DFT results

CuFeSb in R3m; SevenNet-l3i5 (machine-learned potential); elastic constant C44 10.10 GPa; Poisson's ratio (Hill average) 0.406; longitudinal speed of sound in a polycrystal 3.804 km/s; transverse speed of sound in a polycrystal 1.515 km/s; elastic Debye temperature 200.5 K